Simulation summary

MnUBa2O6 [Fm-3m], neutral Mn-on-U antisite defect, 40-atom cell by AM05+U -> total spin moment per cell 21 μB, highest spin moment of any atom 4.511 μB
2H-SnS2 [P-3m1], Ag at the Sn position, 1 in 9 by mBEEF -> total spin moment per cell 1 μB, highest spin moment of any atom 0.202 μB
CrMg3N4 [Pmn21], C at the N position (site 2 of 3), 1 in 16 by r2SCAN+rVV10 -> total spin moment per cell 1 μB, highest spin moment of any atom 0.366 μB
NbLaO4 [I41/a], Hf at the Nb position, 1 in 8 by r²SCAN -> total spin moment per cell 1 μB, highest spin moment of any atom 0.119 μB
double perovskite La2MgGeO6, W at the La position, 1 in 6 by PBEsol+SOC -> total spin moment per cell 2.92 μB, highest spin moment of any atom 2.036 μB, largest orbital moment magnitude on any atom 0.250 μB
cubic FeBaO3, Mn at the Fe position, 1 in 7 by HSE06 -> total spin moment per cell 27 μB
AgK2Cs3Sb2 [R-3m], Cd at the Ag position, 1 in 4 by r2SCAN+rVV10 (remark: doubtful) -> total spin moment per cell 0.251 μB, highest spin moment of any atom 0.027 μB
α-GaCuO2, Re at the Ga position, 7.69% Re by r²SCAN (remark: doubtful: the moment doesn't fit the electron count, so bands are partly filled on this k-mesh) -> total spin moment per cell 2.518 μB, highest spin moment of any atom 1.496 μB
CuRbCs4O2Se [P4/mmm], F at the O position, 1 in 8 by DSH (remark: doubtful: the k-mesh, or the interpolation on it, may be too coarse) -> total spin moment per cell 1 μB
Ga2AsSb [Pmn21], Fe substituting for Ga (next to 1 As and 3 Sb), 1 in 16 by r²SCAN (remark: doubtful: the moment doesn't fit the electron count, so bands are partly filled on this k-mesh) -> total spin moment per cell 4.778 μB, highest spin moment of any atom 3.462 μB
AlInS2 [Pnma], neutral Al vacancy, 32-atom cell by rVV10 (remark: doubtful) -> total spin moment per cell 0.330 μB, highest spin moment of any atom 0.040 μB
Bi2MgO6 [P42/mnm], Mn at the Bi position, 1 in 8 by mBEEF -> total spin moment per cell 2.015 μB, highest spin moment of any atom 2.807 μB
SnPbZn2Rb4 [Amm2], neutral Sn vacancy, 32-atom cell by r2SCAN+rVV10 (remark: doubtful: the moment doesn't fit the electron count, so bands are partly filled on this k-mesh) -> total spin moment per cell 1.264 μB, highest spin moment of any atom 0.049 μB
NbTaCr2C4 [R-3m], Hf at the Nb position, 1 in 4 by r²SCAN (remark: doubtful: the cells may differ in a second way, such as a distortion that only some of them made, so their differences needn't come from the stated change) -> total spin moment per cell 15.42 μB
wolframite-type NiMoO4 [P2/c], Ga substituting for Ni, 1 in 4 by r2SCAN+rVV10 (remark: not the ground state) -> total spin moment per cell 5 μB, highest spin moment of any atom 1.591 μB
MgKRbH4 [I4mm], neutral Mg vacancy, 63-atom cell by PBEsol+D3(BJ) -> total spin moment per cell 1.992 μB, highest spin moment of any atom 0.066 μB
CdK2CsF5 [Immm], neutral Cd vacancy, 36-atom cell by r²SCAN -> total spin moment per cell 2 μB, highest spin moment of any atom 0.228 μB
Cr2GaRbO8 [C2/m], vanadium at the Cr position, 1 in 6 by TASK -> total spin moment per cell 1 μB, highest spin moment of any atom 0.732 μB
Cu5Ag2Ni [R3m], Li at the Cu position (site 2 of 5), 5% Li by N12 (remark: doubtful) -> total spin moment per cell 0.020 μB
HfAg2Rb2S4 [C222], Nb at the Hf position, 1 in 4 by r2SCAN+D3(BJ)-ATM -> total spin moment per cell 1 μB, highest spin moment of any atom 0.582 μB
2H-SiC, Se at the C position, 1 in 36 by r2SCAN+D3(BJ)-ATM (remark: doubtful: the moment doesn't fit the electron count, so bands are partly filled on this k-mesh) -> total spin moment per cell 1.111 μB, highest spin moment of any atom 0.034 μB
WCaO4 [C2/c], Nb at the W position, 1 in 4 by r²SCAN -> total spin moment per cell 1 μB, highest spin moment of any atom 0.174 μB
FeLa2NaO6 [R-3], Co at the Fe position, 1 in 4 by vdW-DF-cx -> total spin moment per cell 11 μB, highest spin moment of any atom 2.282 μB
wurtzite-derived Mg2PN3, In at the Mg position, 1 in 16 by BEEF-vdW -> total spin moment per cell 0.999 μB, highest spin moment of any atom 0.252 μB
Ga7P2As2Sb3 [Cm], neutral Ga vacancy (site 6 of 7), 42-atom cell by HSE06 (remark: doubtful) -> total spin moment per cell 0.500 μB, highest spin moment of any atom 0.065 μB
NiC2O4 [P21/c], neutral Ni vacancy, 28-atom cell by r²SCAN (remark: not the ground state) -> total spin moment per cell 4 μB, highest spin moment of any atom 1.427 μB
Ta4Ba5O15 [P-3m1], P at the O position (site 1 of 3), 1 in 15 by r²SCAN (remark: doubtful) -> total spin moment per cell 0.375 μB, highest spin moment of any atom 0.186 μB
ZnCd5S3Se3 [R3], Sb at the Se position (site 3 of 3), 1 in 12 by r²SCAN -> total spin moment per cell 1 μB, highest spin moment of any atom 0.272 μB
TiZr2GeO8 [I-4], Sb at the Ge position, 1 in 4 by r²SCAN -> total spin moment per cell 1 μB, highest spin moment of any atom 0.170 μB
VSrSi2O7 [P21/m], In at the vanadium position, 1 in 4 by PBEsol+U -> total spin moment per cell 2 μB, highest spin moment of any atom 0.804 μB
4H-ZnS, Sn at the S position (site 1 of 2), 1 in 16 by r2SCAN+D3(BJ)-ATM (remark: doubtful: the moment doesn't fit the electron count, so bands are partly filled on this k-mesh) -> total spin moment per cell 0.625 μB, highest spin moment of any atom 0.121 μB
vysotskite (PdS) [P42/m], Na at the Pd position (site 1 of 3), 12.5% Na by r2SCAN+D3(BJ) (remark: doubtful: the moment doesn't fit the electron count, so bands are partly filled on this k-mesh) -> total spin moment per cell 0.880 μB, highest spin moment of any atom 0.210 μB